Computed values

At the HSE06 level, a Si vacancy near the interface of SiO2 on Si(001) (model 3) (4.8 Å into the Si from interface 2, at a site bonded to 4 Si) (remark: one site in one model; one charge is only metastable; a nearby site is lower; a lower state of another sort isn't counted; the defect moves or rebonds away from this site; the carrier is trapped on other atoms nearby; not converged with the cell's size; this method missed its lab check) shows a transition level above valence band of Si (-1/-2) of 1.28 eV, a transition level below conduction band of Si (-1/-2) of -0.15 eV, a transition level above valence band of amorphous SiO2 (-1/-2) of 5.43 eV and a transition level below conduction band of amorphous SiO2 (-1/-2) of 2.04 eV.